Simulation summary

At the r2SCAN meta-GGA level, Zn substituting for Al in GaAlO3 (space group R32) (12.5% Zn) shows an a of 4.903 Å, a unit-cell edge length c of 13.28 Å, an avg. dopant–NN distance (6 neighbors) of 2.046 Å and a change in average atomic volume of 1.317 %.
At the DFT (PBEsol) level, a C substitutional on N in AlN (space group Fm-3m, #225) (6.25% C-doped) shows an a of 4.059 Å, an avg. dopant–NN distance (6 neighbors) of 2.028 Å and a change in average atomic volume of 1.082 %.